Simulation summary

[r²SCAN] Cu6Sn5 (C2/c): S adsorption energy (r2SCAN) = -1.288 eV
[r²SCAN] Y7Sc24NbO48 (R-3) (remark: the magnetic order is undecided): site magnetic moment (max.) = 0.91 μB, saturation magnetic polarisation Js = 0.02 T, energy advantage of parallel spin alignment over the best alternative arrangement = 0.0 meV per magnetic atom
[r²SCAN+rVV10] FeCrTeO₆ (No. 102): theoretical density = 5.82 g/cm3, energy above the convex hull of competing phases = 1 meV atom⁻¹, E_coh = 4.86 eV atom⁻¹
[HSE] Ba₈AlRh₇F₄₀ (No. 2): calculated Eg (with SOC) = 2.68 eV
[r²SCAN] LaPtSi (No. 198): volume per atom = 22.4 Å³/atom
[r²SCAN+rVV10] CuSn₂Sb₃ (No. 8): E_f = 0.08 eV atom⁻¹
[r²SCAN] Hf₂NbPb (No. 131): E_f = 0.01 eV atom⁻¹
[r²SCAN+rVV10] La₅Si₃ (No. 193), (101̄1) facet: surface energy σ = 1.05 J m⁻²
[r²SCAN] Y2Ge (P-62m), no spin: calculated electronic band gap = 0.00 eV
[r²SCAN] RuSn (No. 198): theoretical density = 10.65 g/cm3, energy above the convex hull of competing phases = 89 meV atom⁻¹, E_coh = 4.81 eV atom⁻¹
[HSE] Sr₂₄Nb₁₅O₆₀(AsO₄) (No. 160): calculated electronic band gap = 5.83 eV
[r²SCAN] Co₃Te₈ (No. 148), (011̄2) facet: surface energy σ = 0.44 J m⁻²
[r²SCAN] Ti₅Co₆Cu (No. 71): total magnetic moment per atom = 0.26 μB/atom
[r²SCAN+rVV10] AgCuAl₂Te₂Se₂ (No. 5), (111̄) facet: surface energy σ = 0.52 J m⁻²
[r²SCAN] Mg₅Pt₁₀Si₁₆ (No. 216), (331) facet: surface energy σ = 1.28 J m⁻²
[r²SCAN] URhGa (No. 189): theoretical density = 12.11 g/cm3, energy above the convex hull of competing phases = -68 meV atom⁻¹, E_coh = 5.27 eV atom⁻¹, electronic density of states at the Fermi level N(EF) = 0.78 per eV per atom